Simulation summary

PET-MAD-S 1.6 (machine-learned potential) predicts that an atomically thin sheet of Hf3Se5S (remark: doubtful: the cell and its end members may not have kept one structure) has an alloy formation energy referenced to the corresponding HfSe2 and HfS2 sheets of 1.755 meV atom⁻¹.